DFT results

YbFe4Ge2 [P42/mnm], (100) surface, 7.1 Å film | r2SCAN (remark: 4f moments left out) | net magnetic moment μ 1.3 μB/atom
(001) Ca₂ScO₃ surface [Immm], 9.9 Å slab | MS0 | work function 3.5 eV
Zr₄TaC₄ [I4/m] | r2SCAN+SOC (remark: doubtful: it includes the strain energy of another functional's geometry) | formation energy per atom -0.9 eV per atom
Pd2GeSi [P4mm], (110) surface, 4.8 Å film | r2SCAN | density of states within about 0.2 eV of the Fermi energy 0.158 states/eV per atom